Simulation summary

| crystal | case | functional | remark | ionisation potential of the dopant-side surface [eV] | E_vac − E_VBM at the far surface [eV] | electron affinity (E_vac − EC), near-dopant face [eV] | depth of the conduction band minimum below the vacuum level of the far face [eV] | calculated energy gap (counting any surface states) [eV] |
|---|---|---|---|---|---|---|---|---|
| t-ZrO2 (101) slab in vacuum (P42/nmc, 6 cation layers) | (hkl) on the 3.6 × 3.6 × 5.2 Å cell, no adsorbates, 1 Hf replacing Zr per 45 Å² in-plane cell, dopants in the first subsurface cation plane | one-shot HSE06 on r²SCAN+rVV10 orbitals and geometries | not checked against measurements; the k-mesh can miss a band edge | 7.89 | 7.88 | 2.43 | 2.42 | 5.46 |